First-principles data

Calculations on rhombohedral Sc2MnAlO6 (#146) with AM05 yield a density of states within about 0.2 eV of the Fermi level of 0.407 states/eV per atom, a spin polarisation near the Fermi level of 100 % and a largest spin moment on one atom of 3.582 μB.

Calculations on orthorhombic K2TeI2Br2 (#59) with PET-OMAD-S (machine-learned potential) yield an energy of formation of -1.11 eV/atom.

Calculations on monoclinic SnZnSSe (#10) with r2SCAN yield a density of 5.676 g/cm³, a mean distance to the nearest neighbour of 2.705 Å, a lattice constant a of 6.812 Å, a lattice constant b of 3.921 Å, a lattice constant c of 6.854 Å and a β of the conventional cell of 109.4 °.

With CHGNet 0.3.0 (machine-learned potential), we obtain for orthorhombic K2BaIrO5 (#71) (at 6 GPa) a volume of 15.4 Å³/atom.

Calculations on LiS (P63/mmc) (+4.5% biaxial strain in the (0001) plane) with PET-OMat-S (machine-learned potential) yield a volume of 17.8 Å³/atom.

Calculations on monoclinic Ba2SiSe2S2 (#11) with HSE06 yield a lattice constant a of 6.711 Å, a lattice constant b of 7.045 Å, a lattice constant c of 9.091 Å, a density of 4.286 g/cm³, a mean distance to the nearest neighbour of 2.462 Å and a β of the conventional cell of 108.9 °.

Calculations on Ca4AgSnN2 (Amm2) with PET-OMAD-S (machine-learned potential) yield a volume of 20.5 Å³/atom.

With AM05, we obtain for Ta3NbRu3Co (Amm2) (+1.5% shear strain between [100] and [001]) (remark: doubtful: the average over energy may be far from the value at the Fermi level itself, and can even change the other way) a density of states within about 0.2 eV of the Fermi level of 0.890 states/eV per atom.

With r2SCAN, we obtain for monoclinic Mg3CdZn2Se6 (#8) a hole mass (harmonic mean over directions) of 0.521 m_e.

With TPSS, we obtain for K2CaH4 (I4/mmm) an energy of formation of -0.37 eV/atom.

With PBEsol, we obtain for rhombohedral YSc4N5 (#166) (+1% [1-100] uniaxial strain) a volume of 11.9 Å³/atom.

Calculations on trigonal Pb5ZnSTe5 (#156) with r²SCAN+SOC yield a computed band gap of 0.31 eV.